Computed values

Task: estimate the DFT (PBEsol) result for MgCu2SiSe4 (Pmn21).
Answer: lowest optical phonon at the zone centre (negative if imaginary) 41.06 cm⁻¹